DFT (PBEsol) gives a neutral Ta antisite on the Ti site (Ta_Ti) (site 2 of 3) in orthorhombic TaTi₃Si₄ (tantalum titanium silicide) (Pmmm) (32-atom simulation cell) a mean outward shift of the defect site's first shell of neighbours of 0.024 Å and a largest shift of a host atom of 0.047 Å.